Computed values

formula, space group, case, method, remark, result
Ti3B2, P4/mbm, constrained to the V3B2 lattice, PBEsol, -, resistivity from phonons at 300 K (in the basal plane) 29.99 μΩ cm; resistivity from phonons at 300 K (along c) 31.38 μΩ cm; electron-phonon coupling constant λ 0.608; electrons' mean free path at 300 K 2.828 nm
Au3Cs3P2, R-3m, -, SCAN0, -, theoretical smallest direct gap 2.710 eV
kesterite SnZnAg2S4, -, -, PBEsol, -, lowest optical phonon at the zone centre (negative if imaginary) 33.30 cm⁻¹; mean lattice thermal conductivity at 300 K 1.415 W/(m K); lattice thermal conductivity across the c axis at 300 K 1.453 W/(m K); lattice thermal conductivity along the c axis at 300 K 1.341 W/(m K); mean lattice thermal conductivity at 300 K with a single isotope of each element 1.421 W/(m K)
Sn6SSe4Te, P3m1, -, PET-OMat-S (machine-learned potential), -, lowest optical phonon at the zone centre (negative if imaginary) 24.21 cm⁻¹
CsH2As, Amm2, -, PBEsol, -, static permittivity 9.7
ordered SnS0.25Se0.5Te0.25, C2/m, -, HISS, -, volume 27.5 Å³ per atom
InAgLaAl, F-43m, -, HSE06, -, theoretical band gap 0.00 eV
WNb2Mo5, I4/mmm, -, AM05, -, volume 15.8 Å³ per atom
AgCuNb4, P4mm, -, r²SCAN, -, volume 16.9 Å³ per atom
HgLaO6I, P312, -, PBEsol, -, hole mass (harmonic mean over directions) 3.497 m_e; shear modulus (Hill average) 33.97 GPa; Young's modulus (Hill average) 92.84 GPa; elastic constant C11 188.7 GPa; elastic constant C12 132.6 GPa
Zr2SnN, R3m, -, HSE06, -, theoretical band gap 0.00 eV
ZrSn2S5Se, P3m1, -1.6% biaxial strain in the (0001) plane, SCAN+rVV10, -, "mean in-plane stress, positive in tension -2.766 GPa"
Hg2CdMg3S6, C2/m, -, PBEsol+D3(BJ), -, hole mass (harmonic mean over directions) 0.991 m_e
Rb4HCl2Br, P2/m, -, rev-vdW-DF2, -, lowest optical phonon at the zone centre (negative if imaginary) 36.72 cm⁻¹
TiAsPO6F2, P3m1, -, PBEsol, doubtful, mean electron mass 1.11 electron masses
CdZnSrF6, P312, -, SOGGA, -, mean electron mass 0.54 electron masses